cleavage of the Si–Si bond in the Si cluster model Si(SiH₃)(OH)₂-SiH₃ by aqueous OH⁻, 4 further explicit waters, etchant at 1 mol/L, associative path; B3LYP-D4/C-PCM (remark: this method missed its lab check); ΔG(lower → upper point) at T = 25 °C using the barrier-determining pair from ωB97M-V 68.4 kJ mol⁻¹
Si–N bond cleavage in water of the SiON model cluster Si(OSiH₃)(NH₂)₂–NHSiH₃ by OH⁻ accompanied by N(CH₃)₄⁺, 3 further explicit waters, etchant at 1 mol/L, its parts already together, associative path; B3LYP-D4/C-PCM (remark: this method missed its lab check; probably overstates the barrier, as another protonated group would leave first; ωB97M-V's Si-N barriers are far below those from measured etch rates); ΔG(lower → upper point) at T = 25 °C using the barrier-determining pair from ωB97M-V 53.0 kJ mol⁻¹
Hf–N bond-breaking step in wet etching of surface-oxidized hafnium nitride by aqueous H₂O₂ (HfF₃-NH₂ cluster, no O–O scission), 3 further explicit waters, etchant at 1 mol/L, a path on which the metal first binds the new group; B3LYP-D4/C-PCM (remark: this method missed its lab check; the metal has fewer neighbors than in many solids, so may react far more easily than its film; the metal may hold too few waters; ωB97M-V's barriers on metals are below measured ones); ΔG(lower → upper point) at T = 25 °C using the barrier-determining pair from ωB97M-V 56.9 kJ mol⁻¹
aqueous silicon–hydrogen bond oxidation in the Si(SiH₃)(OH)₂–H cluster model of Si with H₂SO₅ as the oxidizer, 3 further explicit waters, etchant at 1 mol/L, its parts already together, multistep oxidation; B3LYP-D4/C-PCM (remark: this method missed its lab check); ΔG(lower → upper point) at T = 25 °C using the barrier-determining pair from ωB97M-V 72.9 kJ mol⁻¹
aqueous-phase rupture of the Sn–O linkage by H₃PO₄ in a tin-oxo photoresist modeled as the cluster Sn(OH)₃-OSn(OH)₂CH₃, 3 further explicit waters, etchant at 1 mol/L, a path on which the metal first binds the new group; B3LYP-D4/C-PCM (remark: this method missed its lab check; rough, as its top isn't a saddle; the metal has fewer neighbors than in many solids, so may react far more easily than its film; the metal may hold too few waters; ωB97M-V's barriers on metals are below measured ones; forms with a further bridge, which can be much lower, were left out); ΔG(lower → upper point) at T = 25 °C using the barrier-determining pair from ωB97M-V 39.4 kJ mol⁻¹
Si-Si bond cleavage in SiH(SiH₃)₂-SiH₃ (a cluster model of silicon) by HF in aqueous solution, 4 further explicit waters, etchant at 1 mol/L, associative path; B3LYP-D4/C-PCM (remark: this method missed its lab check); ΔG(lower → upper point) at T = 25 °C using the barrier-determining pair from ωB97M-V 139.4 kJ mol⁻¹
Si-N bond breaking by HF(aq) in SiCN modeled as a Si(OH)₃-N(CH₃)SiH₃ cluster, 3 further explicit waters, etchant at 1 mol/L, associative path; B3LYP-D4/C-PCM (remark: this method missed its lab check; ωB97M-V's Si-N barriers are far below those from measured etch rates); ΔG(lower → upper point) at T = 25 °C using the barrier-determining pair from ωB97M-V 39.0 kJ mol⁻¹
aqueous H₂O₂/NH₃ oxidation of the Si-H bond, with Si(OSiH₃)(SiH₃)₂-H as a cluster model of the native oxide of silicon, 3 further explicit waters, etchant at 1 mol/L, its parts already together, multistep oxidation; B3LYP-D4/C-PCM (remark: this method missed its lab check); ΔG(lower → upper point) at T = 25 °C using the barrier-determining pair from ωB97M-V 74.5 kJ mol⁻¹